Simulation summary

Calculations on BH on Mo(110) (slab cell with a surface area of 1.12 nm²) with rev-vdW-DF2 yield an electron work function at a surface coverage of 22.3 nm⁻² of 4.44 eV and a mean Bader charge per adsorbate at 22.3 per nm² of -0.25 e.

With rev-vdW-DF2//r2SCAN+rVV10, we obtain for the clean Ru(0001) surface after uptake of 1.3 O atoms/nm² (0.76 nm² slab cell) (remark: r2SCAN+rVV10 missed its lab check on level shifts) a φ of 5.30 eV and a change in work function from the unmodified surface of 0.07 eV.

Calculations on the clean Cu(110) surface after uptake of 11.2 O atoms/nm² (0.72 nm² slab cell) with r2SCAN+rVV10 (remark: a rebuilt layer, which a real surface needn't reach; r2SCAN+rVV10's magnetism here may be an artefact; this method missed its lab check on level shifts) yield a φ of 4.78 eV and a change in work function from the unmodified surface of 0.24 eV.